Calculations on an O atom (bonded to 3 In and 1 Ga; to 2 In and 1 Ga without the defect; 2.57 Å from the defect) at interstitial H (charge -1; as a hydroxyl; nearest metals Ga at 2.4 Å, Zn at 2.5 Å, Zn at 2.6 Å, In at 2.7 Å and In at 2.8 Å) in a-InGaZnO4 cooled at a rate of 3 × 10¹² K/s with DFT (r2SCAN) (remark: such values missed their lab check; a learned potential made the glass; metals trap two of the electrons, and in HSE06 such forms are almost never as stable as charge +1; includes a lasting rearrangement of the glass) yield a ¹⁷O NMR quadrupolar coupling parameter C_Q of 3.79 MHz and an EFG asymmetry parameter η of 0.83.
With scalar-relativistic LDA, we obtain for an isolated neutral He–B atom pair (vs. E_cm, classical scattering on the repulsive part of V(r), lowest state found) (remark: not checked against measurements) a momentum-transfer cross section at 100 eV of 0.566 Å², a momentum-transfer cross section at 300 eV of 0.220 Å² and a momentum-transfer cross section at 1000 eV of 0.0547 Å².
With PBEsol + non-self-consistent spin-orbit coupling on rescaled r²SCAN geometries, we obtain for a free-standing 0.81 nm diameter [2-1-10] nanowire of Os (P63/mmc) (10 atoms per repeat) (remark: functionals differ widely on its moments; its moments gain little, and may vanish with more k-points) a DOS at E_F of 1.32 states/(eV atom).
Calculations on La on Mo's site in 3R-MoS2 (R3m) with r²SCAN+rVV10 (remark: this charge state isn't settled) yield a Bader charge on La for defect charge state q = -1 of 1.57 e.
With r²SCAN ΔSCF on r²SCAN+rVV10 geometries, we obtain for a C atom (in C3H5O2; bonded to 3 H and C) of reacted EtCOOH (split into C3H5O2 (on Zr) and H (on O)) on hydroxylated m-ZrO2(-111) at a bridging OH coverage of 4.5 nm⁻² (adsorbate coverage of 0.75 per nm²) (remark: its lab check passed, but had no case like this; other products may be lower) a C 1s core ionization energy (relative to the vacuum level of the surface with no adsorbate, calibrated using one experimental peak) of 289.56 eV.
With LDA on r²SCAN+rVV10 geometries, we obtain for a Pca2_1 HfO2 (010) slab in vacuum (6 cation layers) (polar c axis, coverage of 1 H2O per 26 Å² on each face) (remark: the same calculation in r2SCAN+rVV10 missed its lab check) a surface energy (mean of both faces, relative to the crystal and free H2O at 0 K) of 0.72 J/m2 and an E_ads per H2O on the clean slab (negative if exothermic) of -2.314 eV.
With PBE0-D3(BJ)//ωB97X-D3(BJ), we obtain for the gas-phase dissociative ionization e⁻ + SbH(NHMe)2 → Sb(NHMe)2 + H⁺ + 2 e⁻ (remark: not checked against measurements) a minimum energy thermochemically required for the reaction at 0 K of 16.28 eV.
With ωB97X-D3(BJ), we obtain for gaseous RuOF⁺ (singlet, cation of: fluorooxoruthenium) a zero-point energy of 0.136 eV.
Calculations on Sb on Ga's site in CuAu-ordered GaAlAs2 (P-4m2) (an ordered alloy) with DD-RSH-CAM yield a d_min(Sb–As), q = -1 of 2.66 Å and an off-center distance of the Sb dopant, charge state -1 of 0.89 Å.
Calculations on an O atom (bonded to 1 In and 2 Ga; 3.94 Å from the defect) at interstitial H (charge +1; as a hydroxyl; nearest metals In at 2.5 Å, In at 2.8 Å, In at 2.9 Å, In at 3.1 Å and In at 3.1 Å) in In-Ga-Zn oxide (amorphous, 3:1:1 metal atomic ratio) with DFT (r2SCAN) (remark: such values missed their lab check; a learned potential made the glass) yield a ¹⁷O NMR quadrupolar coupling parameter C_Q of 5.62 MHz and an EFG asymmetry parameter η of 0.23.
Calculations on the aqueous cleavage of the Si-N bond of Si(NHSiH3)2F-NHSiH3 (a cluster model of silicon nitride) by water (helped by H2SO4) (3 further explicit waters, etchant at 1 mol/L, its parts already together, associative path) with r²SCAN-D4/SMD//B3LYP-D4 (remark: this method missed its lab check) yield a Gibbs free energy of the fourth transition state (2 H transfers) relative to the separated reactants at 25 °C of 22.0 kJ mol⁻¹, a relative Gibbs energy of intermediate 4 (adduct, 25 °C, separated reactants taken as zero) of 7.8 kJ mol⁻¹, a Gibbs energy change from the separated reactants to the fifth intermediate (adduct) at 25 °C of -2.5 kJ mol⁻¹, a free energy of TS5 (Si-O bond breaking) at 25 °C with respect to the separated reactants of 22.5 kJ mol⁻¹, a free energy of the sixth intermediate, an adduct, with respect to the isolated reactants at 25 °C of 5.3 kJ mol⁻¹ and a relative Gibbs energy of adduct IM7 at 25 °C (separated reactants = 0) of -7.2 kJ mol⁻¹.
With RPBE + dilute-defect thermodynamics, we obtain for an aluminum-on-nickel antisite (Al_Ni) in cubic NiAl (Pm-3m) (remark: not checked against measurements) an apparent activation energy of defect formation at 300 °C in the perfectly stoichiometric compound of 1.98 eV, an effective defect formation energy E_f,eff from the local Arrhenius slope of concentration at 300 °C, off-stoichiometric with 0.2 at.% excess Al of 0.75 eV and an effective defect formation energy E_f,eff from the local Arrhenius slope of concentration at 300 °C, off-stoichiometric with 0.2 at.% excess Ni of 2.59 eV.
Calculations on the aq. reaction forming Nb(O)(OH)3 plus Nb(O)(OH)2(OOH) from H2O2 plus Nb(O)(OH)2(ONb(O)(OH)2) (1 mol dm⁻³ in pure water, undissociated forms, no explicit solvent) with LC-ωPBE-D3(BJ)/SMD//B3LYP-D4 (remark: checked against only a few measurements) yield a reaction free energy at 25 °C of 22.4 kJ mol⁻¹.
With ωB97M-V//r²SCAN+rVV10, we obtain for aniline adsorbed on bare Si(100), with buckled dimers (p(2×2)) (molecular adsorbate, areal density 0.85 nm⁻²) (remark: the same calculation in r2SCAN+rVV10 missed its lab check) an adsorption energy (negative if bound) of -2.52 eV.
Calculations on the gas-phase dissociative electron attachment e⁻ + Ge(CH2SiMe3)Cl3 → Ge(CH2SiMe3)Cl2⁻ + Cl with ωB97M-V//ωB97X-D3(BJ) (remark: not checked against measurements) yield a minimum energy thermochemically required for the reaction at 0 K of 1.04 eV.
With r²SCAN+rVV10, we obtain for the band of the antisymmetric N-C stretch of CH3 bonded to N (mixed with the bend of OH bonded to two Al; rock of CH3 bonded to N; one mode per cell) at the reacting site after the step O-H* + SiMe2(NMe2)2 → O-SiMe2(NMe2)* + HNMe2 on surface-hydroxylated α-Al2O3(0001) with bridge-bonded OH at an areal density of 15.3 nm⁻² (lateral cell size 1.4 nm²) (remark: the product may have lower forms) an average length of the stretching bonds of 1.456 Å, a Cartesian interatomic force constant along the bond of 20.2 eV/Å² and a relative weight of the specified vibration in the band of 30 %.